Calculated properties

Calculations on low-density amorphous InGaZnO₄ (mass density 5.53 g/cm³) containing an O_i defect (mean over sites) with r2SCAN + transition-state theory (remark: a learned potential made the glass; not checked against measurements; it may sooner change its charge at most sites; a lower hop is often missed) yield a log10 k_hop, O-O bond passing to a different O pair via the lowest barrier, k in s⁻¹, q = 0, 100 °C of -2.0, a log10 k_hop, O-O bond passing to a different O pair via the lowest barrier, k in s⁻¹, q = 0, 250 °C of 2.3 and a log10 k_hop, O-O bond passing to a different O pair via the lowest barrier, k in s⁻¹, q = 0, 400 °C of 4.7.